Calculated properties

compound; space group; system; method; result
NaHgF3; P4_2/mmc, no. 131; -; r2SCAN; "density 4.58 g/cm³; cohesive energy 2.84 eV/atom"
ThAg2As2; R-3m, no. 166; -; HSE06; calculated band gap 0.67 eV
Th2Ag; I4/mmm, no. 139; -; r2SCAN; net magnetic moment 0.00 μB/atom
TlNbTeO5; Cc; -; r2SCAN+rVV10; net magnetic moment 0.00 μB/atom
LuAl3C3; P63/mmc; -; r2SCAN+rVV10; "density-of-states mass of the electrons 0.85 mₑ; electron mass in the lightest direction 0.25 mₑ; electron mass in the heaviest direction 0.60 mₑ; electrons' distance to the next band at their edge 0.36 eV; density-of-states mass of the holes 0.52 mₑ; hole mass in the lightest direction 0.15 mₑ"
CsAgCdTe2; P2_1/c, no. 14; temperature: 300; Boltzmann equation in r2SCAN+rVV10; "mean lattice thermal conductivity at 300 K by the Boltzmann equation in r2SCAN 0.37 W/(m K); lattice thermal conductivity in its worst direction at 300 K by the Boltzmann equation in r2SCAN 0.31 W/(m K); ratio of the best direction's lattice thermal conductivity to the worst's at 300 K by the Boltzmann equation in r2SCAN 1.29; mean width of the phonons, as a share of their frequency, in r2SCAN with dispersion forces at 300 K 6.5 %; share of the lattice thermal conductivity that is tunnelling between modes in r2SCAN with dispersion forces at 300 K 38 %"
RaBe2Cl6; P1, no. 1; -; r2SCAN+rVV10; net magnetic moment 0.00 μB/atom
NdRu2B2; Fddd, no. 70; -; PET-OMat, Reuss's bound at 300 K (on a structure that the potential relaxed and DFT didn't); Reuss bulk modulus at 300 K by a learned potential 163 GPa